Simulation summary

PmCd2F7 (P63/mmc); r2SCAN+rVV10; ΔH$_{f}$: -3.29 eV/atom
monoclinic Ag$_{4}$MgCd$_{8}$In$_{3}$Se$_{15}$I (Pm, monoclinic); DFT-r2SCAN; ΔH$_{f}$: -0.67 eV/atom
LuCuO3 (Pnma); r2SCAN+U; ΔH$_{f}$: -2.25 eV/atom
monoclinic NaLiMgSnSe$_{4}$ (P2$_{1}$, monoclinic); r2SCAN+rVV10; ΔH$_{f}$: -1.06 eV/atom
hexagonal KLaAu$_{2}$Sb$_{2}$ (P6$_{3}$/mmc, hexagonal); DFT-r2SCAN; ΔH$_{f}$: -0.87 eV/atom
monoclinic SbTe$_{2}$ (C2/m, monoclinic); r2SCAN+D4; ΔH$_{f}$: -0.07 eV/atom
orthorhombic KBa$_{3}$SiS$_{3}$ (Pban, orthorhombic); DFT-r2SCAN; ΔH$_{f}$: -1.82 eV/atom
rhombohedral Pd$_{2}$GaSn$_{3}$ (R3m, rhombohedral); DFT-r2SCAN; ΔH$_{f}$: -0.36 eV/atom